formula	space group	functional	remark	r63^ion [pm/V]	r41^ion [pm/V]	r13^ion [pm/V]	r51^ion [pm/V]
BeMgP4Si2	I-4, no. 82	DFT-r2SCAN	signs depend on the cell's orientation	-0.29	-0.40	0.00	0.06